{"compound": "Sc-doped polar orthorhombic HfO₂ (Pca2₁) with Sc on 6.25% of cation sites and charge-compensating vacancies on 1.56% of O sites", "system": "(001) film, +1% biaxial strain, Hf₃₀Sc₂O₆₃ SQS cell, single domain, axis 1 = long axis, axis 3 ∥ P (fluorite reference)", "method": "r²SCAN+rVV10", "remark": "not checked against measurements", "elastic stiffness C11 [GPa]": 348, "elastic stiffness C22 [GPa]": 394, "elastic stiffness C33 [GPa]": 387, "elastic stiffness C23 [GPa]": 123, "elastic stiffness C13 [GPa]": 102, "elastic stiffness C12 [GPa]": 125}
{"compound": "polar orthorhombic (Pca21) Hf0.5Zr0.5O2 with N on 1.56% of the anion sites and F on 1.56% of the anion sites", "system": "zero stress, single Hf₁₆Zr₁₆O₆₂NF SQS, single domain, axis 1 ∥ long axis, axis 3 ∥ P (fluorite reference)", "method": "DFT (PBEsol)", "remark": "not checked against measurements", "elastic stiffness C11 [GPa]": 381, "elastic stiffness C22 [GPa]": 387, "elastic stiffness C33 [GPa]": 382, "elastic stiffness C23 [GPa]": 130, "elastic stiffness C13 [GPa]": 116, "elastic stiffness C12 [GPa]": 150}
{"compound": "wz-AlN:Zn,Mo with 6.25% Zn and 2.08% Mo as percentages of all cation sites", "system": "zero stress, one Al₄₄Zn₃MoN₄₈ special quasirandom structure (SQS), single-domain", "method": "r²SCAN+rVV10", "remark": "not checked against measurements", "elastic stiffness C11 [GPa]": 387, "elastic stiffness C12 [GPa]": 140, "elastic stiffness C13 [GPa]": 108, "elastic stiffness C33 [GPa]": 351, "elastic stiffness C44 [GPa]": 113}
{"compound": "wz-GaN:Mg,Sn with 4.17% Mg and 4.17% Sn as percentages of all cation sites", "system": "zero stress, one Ga₄₄Mg₂Sn₂N₄₈ special quasirandom structure (SQS), single-domain", "method": "DFT (r2SCAN)", "remark": "not checked against measurements", "elastic stiffness C11 [GPa]": 346, "elastic stiffness C12 [GPa]": 129, "elastic stiffness C13 [GPa]": 94, "elastic stiffness C33 [GPa]": 377, "elastic stiffness C44 [GPa]": 93}
{"compound": "Ge-doped wurtzite Al₀.₆₇Sc₀.₃₃N with Ge on 6.25% of cation sites and charge-compensating vacancies on 2.08% of cation sites", "system": "zero stress, one Al₂₈Sc₁₆Ge₃N₄₈ special quasirandom structure (SQS), single-domain", "method": "DFT (r2SCAN)", "remark": "not checked against measurements", "elastic stiffness C11 [GPa]": 294, "elastic stiffness C12 [GPa]": 138, "elastic stiffness C13 [GPa]": 119, "elastic stiffness C33 [GPa]": 204, "elastic stiffness C44 [GPa]": 96}
{"compound": "w-GaN", "system": "ε_biax = 0%, (0001) film, single ferroelectric domain", "method": "DFT (PBEsol)", "remark": "not checked against measurements", "elastic stiffness C11 [GPa]": 344, "elastic stiffness C12 [GPa]": 128, "elastic stiffness C13 [GPa]": 93, "elastic stiffness C33 [GPa]": 382, "elastic stiffness C44 [GPa]": 91}
{"compound": "wurtzite AlN with 33.3% In on the cation sublattice", "system": "(0001) thin film under +2% biaxial strain, one quasirandom Al₃₂In₁₆N₄₈ supercell, monodomain state", "method": "DFT (r2SCAN)", "remark": "not checked against measurements", "elastic stiffness C11 [GPa]": 297, "elastic stiffness C12 [GPa]": 103, "elastic stiffness C13 [GPa]": 98, "elastic stiffness C33 [GPa]": 287, "elastic stiffness C44 [GPa]": 94}
{"compound": "Y-doped polar orthorhombic HfO₂ (Pca2₁) with Y on 6.25% of cation sites and charge-compensating vacancies on 1.56% of O sites", "system": "(001) film, -2% biaxial strain, Hf₃₀Y₂O₆₃ SQS cell, single domain, axis 1 = long axis, axis 3 ∥ P (fluorite reference)", "method": "r²SCAN+rVV10", "remark": "not checked against measurements", "elastic stiffness C11 [GPa]": 453, "elastic stiffness C22 [GPa]": 406, "elastic stiffness C33 [GPa]": 427, "elastic stiffness C23 [GPa]": 150, "elastic stiffness C13 [GPa]": 145, "elastic stiffness C12 [GPa]": 201}
{"compound": "polar orthorhombic (Pca21) Hf0.5Zr0.5O2 with Ti on 12.5% of the cation sites", "system": "stress-free, one quasi-random Hf14Zr14Ti4O64 cell, single domain, axis 1 the long one and 3 along the polarization as counted from fluorite", "method": "DFT (PBEsol)", "remark": "not checked against measurements", "elastic stiffness C11 [GPa]": 294, "elastic stiffness C22 [GPa]": 366, "elastic stiffness C33 [GPa]": 355, "elastic stiffness C23 [GPa]": 110, "elastic stiffness C13 [GPa]": 71, "elastic stiffness C12 [GPa]": 107}
{"compound": "Ga-doped polar orthorhombic ZrO₂ (Pca2₁) with Ga on 6.25% of cation sites and charge-compensating vacancies on 1.56% of O sites", "system": "(111) film, -1% biaxial strain, Zr₃₀Ga₂O₆₃ SQS cell, single domain, axis 1 = long axis, axis 3 ∥ P (fluorite reference)", "method": "DFT (PBEsol)", "remark": "not checked against measurements; the polar phase is strongly distorted", "elastic stiffness C11 [GPa]": 328, "elastic stiffness C22 [GPa]": 380, "elastic stiffness C33 [GPa]": 384, "elastic stiffness C23 [GPa]": 133, "elastic stiffness C13 [GPa]": 118, "elastic stiffness C12 [GPa]": 137}
{"compound": "In- and Ta-codoped o-Hf₀.₅Zr₀.₅O₂ (Pca2₁), In at 6.25% and Ta at 6.25% of the cation sublattice", "system": "zero stress, single Hf₁₄Zr₁₄In₂Ta₂O₆₄ SQS, single domain, axis 1 ∥ long axis, axis 3 ∥ P (fluorite reference)", "method": "DFT (r2SCAN)", "remark": "not checked against measurements", "elastic stiffness C11 [GPa]": 342, "elastic stiffness C22 [GPa]": 394, "elastic stiffness C33 [GPa]": 385, "elastic stiffness C23 [GPa]": 129, "elastic stiffness C13 [GPa]": 97, "elastic stiffness C12 [GPa]": 133}
{"compound": "Tm-doped polar orthorhombic ZrO₂ (Pca2₁) with Tm on 18.8% of cation sites and charge-compensating vacancies on 4.69% of O sites", "system": "zero stress, single Zr₂₆Tm₆O₆₁ SQS, single domain, axis 1 ∥ long axis, axis 3 ∥ P (fluorite reference)", "method": "DFT (PBEsol)", "remark": "not checked against measurements; the polar phase is strongly distorted", "elastic stiffness C11 [GPa]": 303, "elastic stiffness C22 [GPa]": 377, "elastic stiffness C33 [GPa]": 353, "elastic stiffness C23 [GPa]": 128, "elastic stiffness C13 [GPa]": 86, "elastic stiffness C12 [GPa]": 128}
{"compound": "Sn-doped wurtzite Zn₀.₆₇Mg₀.₃₃O with Sn on 2.08% of cation sites and charge-compensating vacancies on 2.08% of cation sites", "system": "zero stress, one Zn₃₀Mg₁₆SnO₄₈ special quasirandom structure (SQS), single-domain", "method": "hybrid DFT (HSE06)", "remark": "not checked against measurements; linear only in small strains", "elastic stiffness C11 [GPa]": 198, "elastic stiffness C12 [GPa]": 110, "elastic stiffness C13 [GPa]": 93, "elastic stiffness C33 [GPa]": 151, "elastic stiffness C44 [GPa]": 47}
{"compound": "Gd-doped polar orthorhombic Hf₀.₅Zr₀.₅O₂ (Pca2₁) with Gd on 12.5% of cation sites and charge-compensating vacancies on 3.12% of O sites", "system": "(001) film, +2% biaxial strain, Hf₁₄Zr₁₄Gd₄O₆₂ SQS cell, single domain, axis 1 = long axis, axis 3 ∥ P (fluorite reference)", "method": "DFT (LDA)", "remark": "not checked against measurements", "elastic stiffness C11 [GPa]": 291, "elastic stiffness C22 [GPa]": 353, "elastic stiffness C33 [GPa]": 343, "elastic stiffness C23 [GPa]": 119, "elastic stiffness C13 [GPa]": 108, "elastic stiffness C12 [GPa]": 107}
{"compound": "wurtzite Al₀.₈₃Sc₀.₁₇N with 16.7% In on the cation sublattice", "system": "zero stress, one Al₃₂Sc₈In₈N₄₈ special quasirandom structure (SQS), single-domain", "method": "DFT (r2SCAN)", "remark": "not checked against measurements", "elastic stiffness C11 [GPa]": 314, "elastic stiffness C12 [GPa]": 135, "elastic stiffness C13 [GPa]": 117, "elastic stiffness C33 [GPa]": 282, "elastic stiffness C44 [GPa]": 92}
{"compound": "In- and Nb-codoped o-HfO₂ (Pca2₁), In at 6.25% and Nb at 6.25% of the cation sublattice", "system": "zero stress, single Hf₂₈In₂Nb₂O₆₄ SQS, single domain, axis 1 ∥ long axis, axis 3 ∥ P (fluorite reference)", "method": "DFT (PBEsol)", "remark": "not checked against measurements", "elastic stiffness C11 [GPa]": 365, "elastic stiffness C22 [GPa]": 387, "elastic stiffness C33 [GPa]": 378, "elastic stiffness C23 [GPa]": 130, "elastic stiffness C13 [GPa]": 110, "elastic stiffness C12 [GPa]": 145}
{"compound": "polar orthorhombic (Pca21) ZrO2 with Al on 3.12% of the cation sites, Ga on 3.12% of the cation sites and compensating vacancies on 1.56% of the O sites", "system": "stress-free, one quasi-random Zr30AlGaO63 cell, single domain, axis 1 the long one and 3 along the polarization as counted from fluorite", "method": "hybrid DFT (HSE06)", "remark": "not checked against measurements", "elastic stiffness C11 [GPa]": 298, "elastic stiffness C22 [GPa]": 387, "elastic stiffness C33 [GPa]": 398, "elastic stiffness C23 [GPa]": 132, "elastic stiffness C13 [GPa]": 89, "elastic stiffness C12 [GPa]": 116}
{"compound": "Hf-doped wurtzite AlN with Hf on 6.25% of cation sites and charge-compensating vacancies on 2.08% of cation sites", "system": "(0001) thin film under -2% biaxial strain, one quasirandom Al₄₄Hf₃N₄₈ supercell, monodomain state", "method": "r²SCAN+rVV10", "remark": "not checked against measurements", "elastic stiffness C11 [GPa]": 403, "elastic stiffness C12 [GPa]": 167, "elastic stiffness C13 [GPa]": 114, "elastic stiffness C33 [GPa]": 385, "elastic stiffness C44 [GPa]": 101}
{"compound": "wurtzite ZnO with Li on 8.33% of the cation sites and compensating vacancies on 4.17% of the O sites", "system": "stress-free, one quasi-random Zn44Li4O46 cell, single domain", "method": "r²SCAN+rVV10", "remark": "not checked against measurements", "elastic stiffness C11 [GPa]": 176, "elastic stiffness C12 [GPa]": 109, "elastic stiffness C13 [GPa]": 97, "elastic stiffness C33 [GPa]": 186, "elastic stiffness C44 [GPa]": 31}
{"compound": "wz-GaN:Mg,Ti with 8.33% Mg and 8.33% Ti as percentages of all cation sites", "system": "(0001) thin film under -2% biaxial strain, one quasirandom Ga₄₀Mg₄Ti₄N₄₈ supercell, monodomain state", "method": "DFT (r2SCAN)", "remark": "not checked against measurements", "elastic stiffness C11 [GPa]": 359, "elastic stiffness C12 [GPa]": 159, "elastic stiffness C13 [GPa]": 110, "elastic stiffness C33 [GPa]": 381, "elastic stiffness C44 [GPa]": 83}
{"compound": "wurtzite AlN with 8.33% B on the cation sublattice", "system": "(0001) thin film under +1% biaxial strain, one quasirandom Al₄₄B₄N₄₈ supercell, monodomain state", "method": "DFT (PBEsol)", "remark": "not checked against measurements", "elastic stiffness C11 [GPa]": 375, "elastic stiffness C12 [GPa]": 126, "elastic stiffness C13 [GPa]": 111, "elastic stiffness C33 [GPa]": 339, "elastic stiffness C44 [GPa]": 120}
{"compound": "Nd-doped polar orthorhombic HfO₂ (Pca2₁) with Nd on 6.25% of cation sites and charge-compensating vacancies on 1.56% of O sites", "system": "(001) film, +2% biaxial strain, Hf₃₀Nd₂O₆₃ SQS cell, single domain, axis 1 = long axis, axis 3 ∥ P (fluorite reference)", "method": "r²SCAN+rVV10", "remark": "not checked against measurements", "elastic stiffness C11 [GPa]": 241, "elastic stiffness C22 [GPa]": 356, "elastic stiffness C33 [GPa]": 344, "elastic stiffness C23 [GPa]": 106, "elastic stiffness C13 [GPa]": 68, "elastic stiffness C12 [GPa]": 75}
{"compound": "columnar-ordered In-substituted wurtzite AlN (In on 8.33% of cation sites, filled columns parallel to the c axis)", "system": "monodomain state, Al₄₄In₄N₄₈ cell at its equilibrium lattice parameters", "method": "DFT (r2SCAN)", "remark": "not checked against measurements", "elastic stiffness C11 [GPa]": 385, "elastic stiffness C12 [GPa]": 135, "elastic stiffness C13 [GPa]": 103, "elastic stiffness C33 [GPa]": 375, "elastic stiffness C44 [GPa]": 114}
{"compound": "wurtzite GaN co-doped with Be on 2.08% of cation sites and O on 2.08% of anion sites", "system": "zero stress, one Ga₄₇BeN₄₇O special quasirandom structure (SQS), single-domain", "method": "hybrid DFT (HSE06)", "remark": "not checked against measurements", "elastic stiffness C11 [GPa]": 358, "elastic stiffness C12 [GPa]": 129, "elastic stiffness C13 [GPa]": 95, "elastic stiffness C33 [GPa]": 399, "elastic stiffness C44 [GPa]": 99}
{"compound": "Pca2₁ Hf₀.₅Zr₀.₅O₂ with 6.25% Ce on the cation sites", "system": "(111) film, -1% biaxial strain, Hf₁₅Zr₁₅Ce₂O₆₄ SQS cell, single domain, axis 1 = long axis, axis 3 ∥ P (fluorite reference)", "method": "DFT (PBEsol)", "remark": "not checked against measurements", "elastic stiffness C11 [GPa]": 388, "elastic stiffness C22 [GPa]": 389, "elastic stiffness C33 [GPa]": 375, "elastic stiffness C23 [GPa]": 136, "elastic stiffness C13 [GPa]": 128, "elastic stiffness C12 [GPa]": 162}
{"compound": "In-doped polar orthorhombic Hf₀.₅Zr₀.₅O₂ (Pca2₁) with In on 18.8% of cation sites and charge-compensating vacancies on 4.69% of O sites", "system": "zero stress, single Hf₁₃Zr₁₃In₆O₆₁ SQS, single domain, axis 1 ∥ long axis, axis 3 ∥ P (fluorite reference)", "method": "r²SCAN+rVV10", "remark": "not checked against measurements; the polar phase is strongly distorted; a more distorted form of the stress-free polar phase is lower", "elastic stiffness C11 [GPa]": 351, "elastic stiffness C22 [GPa]": 391, "elastic stiffness C33 [GPa]": 370, "elastic stiffness C23 [GPa]": 133, "elastic stiffness C13 [GPa]": 107, "elastic stiffness C12 [GPa]": 140}
{"compound": "Hf-doped wurtzite Zn₀.₆₇Mg₀.₃₃O with Hf on 2.08% of cation sites and charge-compensating vacancies on 2.08% of cation sites", "system": "zero stress, one Zn₃₀Mg₁₆HfO₄₈ special quasirandom structure (SQS), single-domain", "method": "hybrid DFT (HSE06)", "remark": "not checked against measurements", "elastic stiffness C11 [GPa]": 198, "elastic stiffness C12 [GPa]": 111, "elastic stiffness C13 [GPa]": 96, "elastic stiffness C33 [GPa]": 154, "elastic stiffness C44 [GPa]": 47}
{"compound": "wurtzite GaN with 8.33% Fe on the cation sublattice", "system": "zero stress, one Ga₄₄Fe₄N₄₈ special quasirandom structure (SQS), single-domain", "method": "DFT (r2SCAN)", "remark": "not checked against measurements", "elastic stiffness C11 [GPa]": 349, "elastic stiffness C12 [GPa]": 134, "elastic stiffness C13 [GPa]": 100, "elastic stiffness C33 [GPa]": 383, "elastic stiffness C44 [GPa]": 93}
{"compound": "wurtzite AlN with In on 16.7% of the cation sites and Gd on 16.7% of the cation sites", "system": "stress-free, one quasi-random Al32In8Gd8N48 cell, single domain", "method": "DFT (r2SCAN)", "remark": "not checked against measurements", "elastic stiffness C11 [GPa]": 280, "elastic stiffness C12 [GPa]": 127, "elastic stiffness C13 [GPa]": 109, "elastic stiffness C33 [GPa]": 280, "elastic stiffness C44 [GPa]": 79}
{"compound": "wurtzite Al0.67Sc0.33N with Lu on 2.08% of the cation sites", "system": "stress-free, one quasi-random Al31Sc16LuN48 cell, single domain", "method": "hybrid DFT (HSE06)", "remark": "not checked against measurements", "elastic stiffness C11 [GPa]": 310, "elastic stiffness C12 [GPa]": 148, "elastic stiffness C13 [GPa]": 134, "elastic stiffness C33 [GPa]": 202, "elastic stiffness C44 [GPa]": 104}
{"compound": "polar orthorhombic (Pca21) ZrO2 with Gd on 6.25% of the cation sites and compensating vacancies on 1.56% of the O sites", "system": "stress-free, one quasi-random Zr30Gd2O63 cell, single domain, axis 1 the long one and 3 along the polarization as counted from fluorite", "method": "hybrid DFT (HSE06)", "remark": "not checked against measurements", "elastic stiffness C11 [GPa]": 336, "elastic stiffness C22 [GPa]": 391, "elastic stiffness C33 [GPa]": 396, "elastic stiffness C23 [GPa]": 134, "elastic stiffness C13 [GPa]": 106, "elastic stiffness C12 [GPa]": 135}
{"compound": "wz-AlN:Ca,Ge with 25% Ca and 25% Ge as percentages of all cation sites", "system": "zero stress, one Al₂₄Ca₁₂Ge₁₂N₄₈ special quasirandom structure (SQS), single-domain", "method": "hybrid DFT (HSE06)", "remark": "not checked against measurements", "elastic stiffness C11 [GPa]": 260, "elastic stiffness C12 [GPa]": 120, "elastic stiffness C13 [GPa]": 102, "elastic stiffness C33 [GPa]": 254, "elastic stiffness C44 [GPa]": 81}